* pyrite-type lead dioxide: LDA (remark: doubtful: it includes the strain energy of another functional's geometry) formation enthalpy -1.2 eV/atom [expt.: PbO2 (plattnerite, P42/mnm): formation enthalpy = -277.4 kJ/mol, or -0.9584 eV/atom (298.15 K)]
* Nb2CSb(11-20) (space group R-3m, No. 166), slab thickness = 8.2 Å: MS-PBEl average DOS within approximately ±0.2 eV of the Fermi level 0.743 states/eV per atom
* silver(II,III) oxide (Ag3O4), (010) thin film, thickness ≈ 9 Å, S substituted for the outermost O: PBEsol average distance from each atom to its closest neighbor 2.066 Å, thickness excluding van der Waals radii 8.678 Å, distance from a substituent to the closest unsubstituted atom of the slab 2.282 Å
* Au4GeSb3 (space group Pm-3m, No. 221), neutral Sb on the Ge site, 32-atom supercell: r2SCAN average DOS within approximately ±0.4 eV of the Fermi level 0.439 states/eV per atom
* SnGeO3 (space group P21/c, No. 14), 2D form, 2 ML: LDA mh* (harmonic average over directions) 1.058 m0
* BeGeAs2 (space group I-42d), (110) surface, 7.6 Å film: LDA ionization potential (IP) 5.2 eV
* Hf6Sn2Ge, (10-10) thin film, ~13 Å thick, indexed on the ordered crystal's axes, outermost Sn replaced by Pb: HSE06 computed band gap Eg 0.0 eV
* Hf3Co2Au3 (space group P-62m), (10-10) surface, 6.0 Å film: PBEsol work function 4.0 eV